Computed values

Formula; Space group; System; Method; Remark; Result; measured
ordered W0.5Mo0.5N; #156; -; GGA-PBE; -; formation enthalpy -0.31 eV atom⁻¹; -
LiAg5Pb2; #6; -; GGA-PBEsol; -; V/N 18.7 Å3/atom; -
Hg4MgTe5; Imm2; -; MACE-MPA-0+D3(BJ) (machine-learned potential); -; lowest q = 0 optical phonon frequency ν_opt (minus sign if imaginary) 20.10 cm^-1; -
RbFePBr; #9; under uniaxial strain of +3% in the [001] direction, other dimensions fixed; GGA-PBEsol; doubtful; "mean nearest-neighbor separation 2.501 angstrom; shortest Rb–X distance (X in the first shell) 3.442 angstrom; longest Rb–neighbour distance in the first coordination sphere 3.912 angstrom"; -
ordered Ga0.125Al0.875P; #6; -1% uniaxial deformation along [010]; GFN1-xTB (tight binding); -; "elastic strain energy 0.691 meV/atom; uniaxial tensile stress (negative in compression) -1.050 GPa"; -
In2Al5As7; #119; -; HSE06; -; theoretical minimum direct energy gap 1.950 eV; -
hexagonal Na2CO3; -; biaxially strained by +1.5% in the (0001) plane; r²SCAN; -; hole conductivity effective mass (directional harmonic mean) 2.205 m0; -
L11 CoPt; -; -; GGA-PBEsol; -; "calculated density 16.16 g/cm³; mean nearest-neighbor separation 2.622 angstrom; length of lattice vector a 2.664 angstrom; c-axis length 12.74 angstrom; minimum pair distance r_min around Pt sites 2.622 angstrom"; CoPt (P4/mmm): density 15.5 g/cm³
Pb2CuIn; #123; lattice parameters set to Pt2CuIn values; MACE-MPA-0 (machine-learned potential); -; "elastic modulus C44 94.26 GPa; Hill-averaged Poisson ratio 0.436"; -
Rh2AgCu3; #6; -; RPBE; -; density of electronic states g(E) within roughly 0.2 eV on either side of the Fermi level 0.865 states/eV per atom; -
Sc2GeSiO7; Cm; -; r2SCAN+D3(BJ)-ATM; -; V/N 11.9 Å3/atom; -
HfVN2; #123; lattice parameters set to HfNbN2 values; r²SCAN; -; "density of electronic states g(E) within roughly 0.2 eV on either side of the Fermi level 0.403 states/eV per atom; ⟨vF⟩ 3.730 10⁵ m/s; DOS spin polarization near EF 57.63 %; maximum site-projected spin moment 2.016 μ_B"; -
In2GaN3; #44; -; GGA-PBEsol; -; formation enthalpy -0.16 eV atom⁻¹; -
Al2NP; #160; biaxially strained by -1.5% in the (0001) plane; GGA-PBEsol; -; "elastic strain energy 4.843 meV/atom; ⟨σ∥⟩ (tension positive) -3.568 GPa"; -
Na2AgSn; #194; +0.75% uniaxial deformation along [0001]; PBE+D3(BJ); -; "density of electronic states g(E) within roughly 0.2 eV on either side of the Fermi level 0.525 states/eV per atom; elastic strain energy 0.168 meV/atom; uniaxial tensile stress (negative in compression) 0.290 GPa"; -
NbOS; #65; -; GGA-PBE; -; density of electronic states g(E) within roughly 0.2 eV on either side of the Fermi level 0.534 states/eV per atom; -